{"formula": "Na4SrAs2", "sg": "R-3m, #166", "xc": "DFT-LDA", "reciprocal of the direction-averaged inverse hole effective mass [m_0]": 0.533}